First-principles data

Formula & Case & Functional & Remark & Isotropic hyperfine parameter a for ²⁷Al [MHz] & ²⁷Al anisotropic hyperfine constant b (A∥ = a + 2b) [MHz] \\
\hline
w-AlN & complex formed by a Li substitutional on Al and a Ti substitutional on Al, charge +1, spin 1, about C1 symmetry, nucleus: Al with 4 N at 1.87 to 1.90 Å, 3.18 Å from the atom with the most spin & r²SCAN on HSE06 geometries & the ground state is unsure; the isotropic part lacks core polarization & -12.7 & 0.41 \\